Calculated properties

| compound | space group | functional | remark | formation energy [eV/atom] | lab value |
|---|---|---|---|---|---|
| ZrGeC2 | R3m, rhombohedral | DFT (LDA) | doubtful: it includes the strain energy of another functional's geometry | 0.3 | - |
| rock-salt HgS | Fm-3m | LAK | doubtful: it includes the strain energy of another functional's geometry | 0.2 | HgS (α (cinnabar), P3121): formation enthalpy = -58.2 kJ/mol, or -0.302 eV/atom (298 K) |
| Rh3Li2NaO6 | C2/m, monoclinic | rSCAN | doubtful: it includes the strain energy of another functional's geometry | -1.4 | - |
| alpha-MoB2 | P6/mmm | DFT-PBE | - | -0.3 | formation enthalpy = -96.2 kJ/mol (hexagonal, 298 K) |
| AlCuCoTi | P4mm, tetragonal | DFT-PBE | - | -0.4 | - |
| B2NP | P3m1, trigonal | revTPSS | doubtful: it includes the strain energy of another functional's geometry | -0.2 | - |
| TiTa3C4 | I4/mmm, tetragonal | PET-OMAD-S (machine-learned potential) | - | -0.8 | - |
| TiZrVN3 | I4mm, tetragonal | DFT-PBE | doubtful: it includes the strain energy of another functional's geometry | -1.4 | - |
| GaAl2P2As | I-4m2, tetragonal | PET-MAD-S 1.6 (machine-learned potential) | - | -0.6 | - |
| Hf2ZrCN2 | P3m1 | DFT-PBE | doubtful: it includes the strain energy of another functional's geometry | -1.6 | - |
| SnSi5 | I-4m2, tetragonal | DFT (LDA) | - | 0.1 | - |
| NbIr | P4/mmm | DFT (LDA) | - | -0.5 | - |